According to r²SCAN, ordered ZrS0.75Se1.25 in #156 (remark: doubtful: it includes the strain energy of another functional's geometry) has a heat of formation of -1.66 eV per atom.